PBEsol predicts that a TiO2/ZrO2 superlattice (anatase structure, (001) orientation) (1 and 1 cation planes in turn, stress-free, space group C2, the ideal anatase cell's axes a ≤ b) (remark: not checked against measurements; the cell is polar, so this may be a frozen ferroelectric's response) has an ionic polarization from formal charges of 11.5 μC/cm².
r2SCAN+rVV10 predicts that TiO2 in the rutile structure with Ti partially replaced by Ga and W (2 and 1, respectively, in 8 formula units) (most stable configuration found, cell and ions fully relaxed, C2 symmetry, ideal rutile axes (a ≤ b)) (remark: not checked against measurements; functionals disagree on whether it's polar; the cell is polar, so this may be a frozen ferroelectric's response; undoped rutile TiO2 comes out much too soft; includes local shifts around the defects) has an ionic polarization from formal charges of 6.4 μC/cm².
r2SCAN+rVV10 gives Ba-substituted perovskite SrTiO3 (4 Ba on Sr sites per 8 formula units) (one quasi-random cell, (001) film clamped to the lattice of SrRuO3, space group P42mc, pseudocubic axes a ≤ b) (remark: not checked against measurements; for one orientation of the dopants; the cell is polar, so this may be a frozen ferroelectric's response; omits the quantum motion that keeps real SrTiO3 non-polar; includes local shifts around the defects) an ionic polarization from formal charges of 19.6 μC/cm².
LDA gives TiO2 in the rutile structure ((110) film strained 25% of the way to the lattice of RuO2, space group Cmmm, the ideal rutile cell's axes a ≤ b) (remark: not checked against measurements; functionals disagree on whether it's polar; undoped rutile TiO2 comes out much too soft) an ionic polarization from formal charges of 0.0 μC/cm².
PBEsol gives rutile TiO2 with 1 Mg for Ti and 1 O vacancy in 12 formula units (lowest arrangement found, stress-free, space group Pm, the ideal rutile cell's axes a ≤ b) (remark: not checked against measurements; the cell is polar, so this may be a frozen ferroelectric's response; undoped rutile TiO2 comes out much too soft; includes local shifts around the defects) an ionic polarization from formal charges of 15.7 μC/cm².
r2SCAN+rVV10 gives rutile TiO2 with 1 Si for Ti in 8 formula units ((110) film at +2% biaxial strain, space group C2, the ideal rutile cell's axes a ≤ b) (remark: not checked against measurements; functionals disagree on how polar it is; for one orientation of the dopants; the cell is polar, so this may be a frozen ferroelectric's response; undoped rutile TiO2 comes out much too soft; includes local shifts around the defects) an ionic polarization from formal charges of 1.4 μC/cm².
PBEsol gives perovskite NaTaO3 ((001) film at +3% biaxial strain, space group Cc, pseudocubic axes a ≤ b) (remark: not checked against measurements; the cell is polar, so this may be a frozen ferroelectric's response; the soft mode is very sensitive to the pseudopotentials) an ionic polarization from formal charges of 25.8 μC/cm².
r2SCAN+rVV10 predicts that perovskite SrTiO3 with 1 Mg for Ti and 1 O vacancy in 8 formula units (lowest arrangement found, stress-free, space group P1, pseudocubic axes a ≤ b ≤ c) (remark: not checked against measurements; the cell is polar, so this may be a frozen ferroelectric's response; its symmetry isn't settled; omits the quantum motion that keeps real SrTiO3 non-polar; includes local shifts around the defects) has an ionic polarization from formal charges of 3.4 μC/cm².
PBEsol gives TiO2 (rutile phase, 16-f.u. supercell, 1 Ti replaced with Hf) (stress-free, space group Fmm2, the ideal rutile cell's axes a ≤ b) (remark: not checked against measurements; functionals disagree on whether it's polar; the cell is polar, so this may be a frozen ferroelectric's response; undoped rutile TiO2 comes out much too soft; includes local shifts around the defects) an ionic polarization from formal charges of 8.3 μC/cm².
r2SCAN+rVV10 gives rutile TiO2 with 1 Nd for Ti and 1 F for O in 8 formula units (lowest arrangement found, stress-free, space group P1, the ideal rutile cell's axes a ≤ b) (remark: not checked against measurements; the rutile cell is partly reconstructed; the cell is polar, so this may be a frozen ferroelectric's response; undoped rutile TiO2 comes out much too soft; includes local shifts around the defects) an ionic polarization from formal charges of 5.9 μC/cm².
LDA gives a rutile TiO2 supercell (16 formula units) containing 1 oxygen vacancy and 2 Al substituting for Ti (single SQS, zero stress, space group Cm, ideal rutile axes with a ≤ b) (remark: not checked against measurements; the cell is polar, so this may be a frozen ferroelectric's response; undoped rutile TiO2 comes out much too soft; includes local shifts around the defects) an ionic polarization from formal charges of 2.3 μC/cm².
PBEsol gives RP-phase Sr3Ti2O7 co-doped with 1 La at the Sr site and 1 Al at the Ti site per 2 f.u. (lowest arrangement found, stress-free, space group Pm, the ideal Ruddlesden-Popper cell's axes a ≤ b) (remark: not checked against measurements; functionals disagree on whether it's polar; the cell is polar, so this may be a frozen ferroelectric's response; includes local shifts around the defects) an ionic polarization from formal charges of 1.1 μC/cm².
r2SCAN+rVV10 gives perovskite BaTiO3 with 2 Ta for Ti and 1 Ba vacancy in 8 formula units (lowest arrangement found, stress-free, space group Cm, pseudocubic axes a ≤ b ≤ c) (remark: not checked against measurements; the cell is polar, so this may be a frozen ferroelectric's response; includes local shifts around the defects) an ionic polarization from formal charges of 17.3 μC/cm².
PBEsol predicts that (Zn, La) co-substituted perovskite SrTiO3 (1 Zn on Ti sites and 2 La on Sr sites per 8 formula units) (most stable configuration found, fully relaxed, P1 symmetry, pseudocubic a ≤ b ≤ c) (remark: not checked against measurements; the cell is polar, so this may be a frozen ferroelectric's response; omits the quantum motion that keeps real SrTiO3 non-polar; includes local shifts around the defects) has an ionic polarization from formal charges of 13.5 μC/cm².
r2SCAN+rVV10 predicts that the perovskite polymorph of CdTiO3 (stress-free, space group Pna21, pseudocubic axes a ≤ b ≤ c) (remark: not checked against measurements; the cell is polar, so this may be a frozen ferroelectric's response) has an ionic polarization from formal charges of 12.7 μC/cm².
PBEsol gives rutile TiO2 with 2 Gd for Ti and 1 O vacancy in 12 formula units (lowest arrangement found, stress-free, space group P1, the ideal rutile cell's axes a ≤ b) (remark: not checked against measurements; the rutile cell is partly reconstructed; the rutile cell can't hold a distortion that may lower it; the cell is polar, so this may be a frozen ferroelectric's response; undoped rutile TiO2 comes out much too soft; includes local shifts around the defects) an ionic polarization from formal charges of 12.6 μC/cm².
LDA predicts that anatase TiO2 with 1 Nd for Ti and 1 Ta for Ti in 8 formula units (lowest arrangement found, stress-free, space group P1, the ideal anatase cell's axes a ≤ b) (remark: not checked against measurements; the cell is polar, so this may be a frozen ferroelectric's response; includes local shifts around the defects) has an ionic polarization from formal charges of 7.2 μC/cm².
r2SCAN+rVV10 predicts that rutile TiO2 with 1 Er for Ti and 1 Ta for Ti in 8 formula units (lowest arrangement found, stress-free, space group Cm, the ideal rutile cell's axes a ≤ b) (remark: not checked against measurements; the cell is polar, so this may be a frozen ferroelectric's response; undoped rutile TiO2 comes out much too soft; includes local shifts around the defects) has an ionic polarization from formal charges of 3.5 μC/cm².
r2SCAN+rVV10 predicts that TiO2 in the rutile structure ((100) film strained 50% of the way to the lattice of IrO2, space group Pnn2, the ideal rutile cell's axes) (remark: not checked against measurements; functionals give different space groups; the cell is polar, so this may be a frozen ferroelectric's response; undoped rutile TiO2 comes out much too soft) has an ionic polarization from formal charges of 22.9 μC/cm².
LDA predicts that TiO2 (rutile phase, 8-f.u. supercell, 4 Ti replaced with Zr) (single SQS, zero stress, space group Cm, ideal rutile axes with a ≤ b) (remark: not checked against measurements; the cell is polar, so this may be a frozen ferroelectric's response; undoped rutile TiO2 comes out much too soft; includes local shifts around the defects) has an ionic polarization from formal charges of 7.7 μC/cm².
PBEsol gives a rutile TiO2 supercell (8 formula units) containing 1 oxygen vacancy and 1 Mg substituting for Ti (most stable configuration found, (110)-oriented film, -2% in-plane biaxial strain, Cm symmetry, axes of the ideal rutile cell, a ≤ b) (remark: not checked against measurements; for one orientation of the dopants; the cell is polar, so this may be a frozen ferroelectric's response; undoped rutile TiO2 comes out much too soft; includes local shifts around the defects) an ionic polarization from formal charges of 16.2 μC/cm².
PBEsol predicts that Sn-substituted perovskite SrTiO3 (5 Sn on Ti sites per 8 formula units) (single SQS, zero stress, space group P1, pseudocubic axes with a ≤ b ≤ c) (remark: not checked against measurements; the cell is polar, so this may be a frozen ferroelectric's response; omits the quantum motion that keeps real SrTiO3 non-polar; includes local shifts around the defects) has an ionic polarization from formal charges of 5.9 μC/cm².
LDA predicts that the anatase polymorph of TiO2 with 1 Bi and 1 Ta incorporated substitutionally at Ti sites for every 8 formula units (most favorable arrangement found, P1 symmetry, no external stress, a ≤ b in the ideal anatase frame) (remark: not checked against measurements; the cell is polar, so this may be a frozen ferroelectric's response; includes local shifts around the defects) has an ionic polarization from formal charges of 6.4 μC/cm².
LDA gives rutile TiO2 with 1 Bi_Ti and 1 H_i per 8-f.u. cell (most stable configuration found, cell and ions fully relaxed, P1 symmetry, ideal rutile axes (a ≤ b)) (remark: not checked against measurements; the cell is polar, so this may be a frozen ferroelectric's response; undoped rutile TiO2 comes out much too soft; includes local shifts around the defects) an ionic polarization from formal charges of 16.1 μC/cm².
LDA gives rutile TiO2–SnO2 with (100) superlattice ordering (alternating 3 and 1 cation planes, zero stress, space group P2/m, ideal rutile axes) (remark: not checked against measurements; functionals disagree on whether it's polar; undoped rutile TiO2 comes out much too soft) an ionic polarization from formal charges of 0.0 μC/cm².
LDA gives a SrTiO3–BaZrO3 perovskite superlattice with (001) orientation (3 and 1 cation planes in turn, stress-free, space group Pc, pseudocubic axes a ≤ b) (remark: not checked against measurements; the cell is polar, so this may be a frozen ferroelectric's response; omits the quantum motion that keeps real SrTiO3 non-polar) an ionic polarization from formal charges of 16.6 μC/cm².
PBEsol predicts that rutile TiO2 with 4 Si for Ti in 8 formula units (one quasi-random cell, stress-free, space group Cm, the ideal rutile cell's axes a ≤ b) (remark: not checked against measurements; the cell is polar, so this may be a frozen ferroelectric's response; undoped rutile TiO2 comes out much too soft; includes local shifts around the defects) has an ionic polarization from formal charges of 11.6 μC/cm².
LDA predicts that the anatase polymorph of TiO2 with 1 Ca and 2 Ta incorporated substitutionally at Ti sites for every 16 formula units (most favorable arrangement found, P1 symmetry, no external stress, a ≤ b in the ideal anatase frame) (remark: not checked against measurements; the cell is polar, so this may be a frozen ferroelectric's response; includes local shifts around the defects) has an ionic polarization from formal charges of 1.6 μC/cm².
PBEsol gives (Mg, La) co-substituted perovskite SrTiO3 (1 Mg on Ti sites and 2 La on Sr sites per 4 formula units) (most stable configuration found, fully relaxed, P1 symmetry, pseudocubic a ≤ b ≤ c) (remark: not checked against measurements; the cell is polar, so this may be a frozen ferroelectric's response; omits the quantum motion that keeps real SrTiO3 non-polar; includes local shifts around the defects) an ionic polarization from formal charges of 11.5 μC/cm².
r2SCAN+rVV10 gives the perovskite polymorph of SrTiO3 ((001) film at +0.5% biaxial strain, space group Ima2, pseudocubic axes a ≤ b) (remark: not checked against measurements; the cell is polar, so this may be a frozen ferroelectric's response; its symmetry isn't settled; omits the quantum motion that keeps real SrTiO3 non-polar) an ionic polarization from formal charges of 12.8 μC/cm².
PBEsol predicts that Hf-substituted perovskite SrTiO3 (3 Hf on Ti sites per 8 formula units) (single SQS, zero stress, space group P1, pseudocubic axes with a ≤ b ≤ c) (remark: not checked against measurements; the cell is polar, so this may be a frozen ferroelectric's response; omits the quantum motion that keeps real SrTiO3 non-polar; includes local shifts around the defects) has an ionic polarization from formal charges of 13.8 μC/cm².
r2SCAN+rVV10 gives Ba-substituted perovskite SrTiO3 (1 Ba on Sr sites per 4 formula units) (stress-free, space group Pm, pseudocubic axes a ≤ b ≤ c) (remark: not checked against measurements; a lower form of the perovskite cell exists; the cell is polar, so this may be a frozen ferroelectric's response; omits the quantum motion that keeps real SrTiO3 non-polar; includes local shifts around the defects) an ionic polarization from formal charges of 14.2 μC/cm².